Simulation summary

1. amorphous multicomponent oxide with In, Ga and Zn cations in a mole ratio of 3:1:2, random O atom, defect-free: r²SCAN with a full core hole (remark: such values missed their lab check; a learned potential made the glass) centroid of the O K-edge absorption (over 528 to 548 eV, with 1 eV broadening, calibrated to ZnO's measured peak, mean over 56 sites) 538.45 eV, centroid of the O K-edge absorption (over 528 to 548 eV, with 1 eV broadening, calibrated to ZnO's measured peak, lowest of 56 sites) 538.07 eV, centroid of the O K-edge absorption (over 528 to 548 eV, with 1 eV broadening, calibrated to ZnO's measured peak, highest of 56 sites) 539.05 eV, scatter (1σ) of the centroid of the O K-edge absorption (over 56 sites) 0.22 eV, centroid of the O K-edge absorption (over 528 to 548 eV, with 1 eV broadening, calibrated to ZnO's measured peak, mean over the 3 sites where it's bonded to 2 In and 1 Ga) 538.35 eV, centroid of the O K-edge absorption (over 528 to 548 eV, with 1 eV broadening, calibrated to ZnO's measured peak, mean over the 4 sites where it's bonded to 2 In, 1 Ga and 1 Zn) 538.50 eV
2. amorphous multicomponent oxide with In, Ga and Zn cations in a mole ratio of 1:3:2, O atom (neighbours Ga at 1.85 Å (which has 4 O), Ga at 1.90 Å (4 O), Zn at 1.92 Å (4 O); 2.28 Å from the defect) at an O vacancy (charge 0; the missing O was bonded to 1 In, 1 Ga and 2 Zn; nearest metals In at 1.5 Å, Zn at 1.8 Å, Ga at 2.0 Å, Zn at 2.5 Å and Ga at 3.6 Å), smeared by 1 eV, energy axis anchored to the peak position measured for ZnO: LAK with a full core hole on r²SCAN geometries (remark: such values missed their lab check; a learned potential made the glass) onset of the O K-edge absorption (where the cross-section reaches 0.25 Mb) 532.22 eV, centroid of the O K-edge absorption (over 528 to 548 eV) 538.58 eV, peak energy of the O K-edge absorption (1st of 3 peaks) 534.1 eV, peak energy of the O K-edge absorption (2nd of 3 peaks) 535.4 eV, peak energy of the O K-edge absorption (3rd of 3 peaks) 541.7 eV
3. α-aluminum oxide (R3̄c), Ta at an interstitial site, charge -1, spin 1, about C1 symmetry, nucleus: O with 4 Al at 1.78 to 1.90 Å, part of the defect, 2.94 Å from the atom with the most spin: DD-PBE0 on HSE06 geometries (remark: this charge is never the stable one; the ground state is unsure) isotropic ¹⁷O hyperfine coupling a -11.5 MHz, axial ¹⁷O hyperfine coupling b (A∥ = a + 2b) -2.73 MHz, quadrupole coupling eQVzz/h of ¹⁷O -2.12 MHz, net spin on the atom (in its Voronoi cell) 0.047 electrons
4. bond scission in HCOOH* to give HCO* and OH* on Ru(0001) with a pre-existing CO adlayer of density 5.9 nm⁻², slab area 1.02 × 10⁻¹⁴ cm² per cell: RPBE//rev-vdW-DF2 (remark: not checked against measurements; an adsorbed state may be short-lived) reaction energy (each species adsorbed separately) -0.17 eV
5. MoH2Cp2 adsorbed on Mo(110): optB88-vdW//rev-vdW-DF2 (remark: the same calculation in rev-vdW-DF2 missed its lab check; an adsorbate's ring lies on the surface, and has nearly left its metal; some starts fell apart, so it may be short-lived) adsorption energy (negative if bound) -4.42 eV, formation energy (against Mo(s), CH4(g) and H2(g)) 7.36 eV
6. N_Ge point defect near the GeO₂/Ge(001) interface, 4.0 Å deep in Ge, measured from interface 1: DFT-HSE06 (remark: one site in one model; shallow levels aren't counted) stable charge with the Fermi level at the VBM of Ge 0.00 e, stable charge with the Fermi level at the CBM of Ge -1 e
7. free-standing brookite TiO₂ nanosheet with (111) faces and 4 cation layers, 4 adsorbed H₂O per face per 74 Å² surface unit cell, indices based on a 9.2 × 5.4 × 5.1 Å unit cell: LDA on r²SCAN+rVV10 geometries (remark: not checked against measurements; these methods wrongly put other TiO2 phases below rutile) energy relative to the bulk rutile (P42/mnm) phase and free H2O at 0 K -93.5 meV per cation, energy of the crystal that it was cut from relative to the bulk rutile (P42/mnm) phase -31.7 meV per cation
8. an extra Mo atom in amorphous MgSiO3, Fermi level at mid-gap: DFT-r2SCAN (remark: not checked against measurements; a learned potential made the glass; a higher charge may be more stable) most stable charge state 3 e